Simulation summary

[r²SCAN] CsCo3O6 in C2/m: DOS near EF (about ±0.4 eV) = 0.514 states/eV per atom, spin polarization ratio near the Fermi energy = -81.44 %, largest single-site spin moment (m_max) = 0.546 μB